Computed values

When Cs3RbTe2O8 (P-3m1, No. 164) is calculated with r2SCAN shifted to the HSE06 gap, the energy at which direct absorption first reaches 1 per micrometre is 5.30 eV, the theoretical absorption edge offset above Eg is 0.36 eV, the energy at which direct absorption first reaches 10 per micrometre is 5.63 eV, the α_dir(589 nm) is 0.00 per μm and the theoretical maximum power conversion efficiency of a 0.5 μm thick solar cell from direct absorption is 0.0 %. When Li2MnSiSe4 (Pmn21, No. 31) is calculated with r2SCAN shifted to the HSE06 gap, the energy at which direct absorption first reaches 1 per micrometre is 3.38 eV, the theoretical absorption edge offset above Eg is 0.07 eV, the energy at which direct absorption first reaches 10 per micrometre is 4.06 eV, the α_dir(589 nm) is 0.00 per μm and the theoretical maximum power conversion efficiency of a 0.5 μm thick solar cell from direct absorption is 1.8 %. When C4H10Cl2N10Zn (C2/c, No. 15) is calculated with r2SCAN+rVV10 shifted to the HSE06 gap, the energy at which direct absorption first reaches 1 per micrometre is 5.75 eV, the theoretical absorption edge offset above Eg is 0.02 eV, the energy at which direct absorption first reaches 10 per micrometre is 5.75 eV, the α_dir(589 nm) is 0.00 per μm and the theoretical maximum power conversion efficiency of a 0.5 μm thick solar cell from direct absorption is 0.0 %. We ran r2SCAN shifted to the HSE06 gap on BiTaO4 (Pnna) and found that its energy at which direct absorption first reaches 1 per micrometre is 4.77 eV, its theoretical absorption edge offset above Eg is 0.31 eV, its energy at which direct absorption first reaches 10 per micrometre is 5.17 eV, its α_dir(589 nm) is 0.00 per μm and its theoretical maximum power conversion efficiency of a 0.5 μm thick solar cell from direct absorption is 0.0 %. When Cs2Pt3S4 (Fmmm, No. 69) is calculated with r2SCAN+rVV10 shifted to the HSE06 gap, the energy at which direct absorption first reaches 1 per micrometre is 2.77 eV, the theoretical absorption edge offset above Eg is 0.16 eV, the energy at which direct absorption first reaches 10 per micrometre is 3.08 eV, the α_dir(589 nm) is 0.00 per μm and the theoretical maximum power conversion efficiency of a 0.5 μm thick solar cell from direct absorption is 6.9 %. When C5H10N2S5 (P-1) is calculated with r2SCAN+rVV10 shifted to the HSE06 gap, the energy at which direct absorption first reaches 1 per micrometre is 4.18 eV, the theoretical absorption edge offset above Eg is 0.09 eV, the energy at which direct absorption first reaches 10 per micrometre is 4.36 eV, the α_dir(589 nm) is 0.00 per μm and the theoretical maximum power conversion efficiency of a 0.5 μm thick solar cell from direct absorption is 0.0 %. When MFM-300(Sc) (C16H8O10Sc2) is calculated with r2SCAN+rVV10 shifted to the HSE06 gap, the energy at which direct absorption first reaches 1 per micrometre is 4.11 eV, the theoretical absorption edge offset above Eg is 0.05 eV, the energy at which direct absorption first reaches 10 per micrometre is 4.37 eV, the α_dir(589 nm) is 0.00 per μm and the theoretical maximum power conversion efficiency of a 0.5 μm thick solar cell from direct absorption is 0.0 %. We ran r2SCAN+rVV10 shifted to the HSE06 gap on Mg(ClO4)2·4H2O (C2/m, No. 12) and found that its energy at which direct absorption first reaches 1 per micrometre is 8.41 eV, its theoretical absorption edge offset above Eg is 0.77 eV, its energy at which direct absorption first reaches 10 per micrometre is 9.49 eV, its α_dir(589 nm) is 0.00 per μm and its theoretical maximum power conversion efficiency of a 0.5 μm thick solar cell from direct absorption is 0.0 %. We ran r2SCAN shifted to the HSE06 gap on Li3GaRh2O6 (C2/m, No. 12) and found that its energy at which direct absorption first reaches 1 per micrometre is 3.91 eV, its theoretical absorption edge offset above Eg is 0.08 eV, its energy at which direct absorption first reaches 10 per micrometre is 4.18 eV, its α_dir(589 nm) is 0.00 per μm and its theoretical maximum power conversion efficiency of a 0.5 μm thick solar cell from direct absorption is 0.1 %. When Cs2TcCl4F2 (C2/m, No. 12) is calculated with r2SCAN+rVV10 shifted to the HSE06 gap, the energy at which direct absorption first reaches 1 per micrometre is 3.41 eV, the theoretical absorption edge offset above Eg is 0.09 eV, the energy at which direct absorption first reaches 10 per micrometre is 3.71 eV, the α_dir(589 nm) is 0.00 per μm and the theoretical maximum power conversion efficiency of a 0.5 μm thick solar cell from direct absorption is 0.9 %. We ran r2SCAN+rVV10 shifted to the HSE06 gap on C14H15N3S (P-1, No. 2) and found that its energy at which direct absorption first reaches 1 per micrometre is 3.63 eV, its theoretical absorption edge offset above Eg is 0.08 eV, its energy at which direct absorption first reaches 10 per micrometre is 3.81 eV, its α_dir(589 nm) is 0.00 per μm and its theoretical maximum power conversion efficiency of a 0.5 μm thick solar cell from direct absorption is 0.8 %. When Li3Mg2BrO6 (C2/m, No. 12) is calculated with r2SCAN shifted to the HSE06 gap, the energy at which direct absorption first reaches 1 per micrometre is 3.55 eV, the theoretical absorption edge offset above Eg is 0.11 eV, the energy at which direct absorption first reaches 10 per micrometre is 3.77 eV, the α_dir(589 nm) is 0.00 per μm and the theoretical maximum power conversion efficiency of a 0.5 μm thick solar cell from direct absorption is 1.0 %. When ThCl4 (thorium tetrachloride) (I41/amd, No. 141) is calculated with r2SCAN+rVV10 shifted to the HSE06 gap, the energy at which direct absorption first reaches 1 per micrometre is 5.53 eV, the theoretical absorption edge offset above Eg is 0.21 eV, the energy at which direct absorption first reaches 10 per micrometre is 5.78 eV, the α_dir(589 nm) is 0.00 per μm and the theoretical maximum power conversion efficiency of a 0.5 μm thick solar cell from direct absorption is 0.0 %. We ran r2SCAN+U shifted to the HSE06 gap on mullite-type NdMn2O5 (remark: 4f levels left out) and found that its energy at which direct absorption first reaches 1 per micrometre is 3.35 eV, its theoretical absorption edge offset above Eg is 0.24 eV, its energy at which direct absorption first reaches 10 per micrometre is 3.71 eV, its α_dir(589 nm) is 0.00 per μm and its theoretical maximum power conversion efficiency of a 0.5 μm thick solar cell from direct absorption is 2.2 %. When KPbCoCl5 (C2/c, No. 15) is calculated with r2SCAN+U+rVV10 shifted to the HSE06 gap, the energy at which direct absorption first reaches 1 per micrometre is 4.08 eV, the theoretical absorption edge offset above Eg is 0.05 eV, the energy at which direct absorption first reaches 10 per micrometre is 5.43 eV, the α_dir(589 nm) is 0.00 per μm and the theoretical maximum power conversion efficiency of a 0.5 μm thick solar cell from direct absorption is 0.0 %. When CsMgInF6 (Imma, No. 74) is calculated with r2SCAN shifted to the HSE06 gap, the energy at which direct absorption first reaches 1 per micrometre is 7.27 eV, the theoretical absorption edge offset above Eg is 0.34 eV, the energy at which direct absorption first reaches 10 per micrometre is 8.35 eV, the α_dir(589 nm) is 0.00 per μm and the theoretical maximum power conversion efficiency of a 0.5 μm thick solar cell from direct absorption is 0.0 %.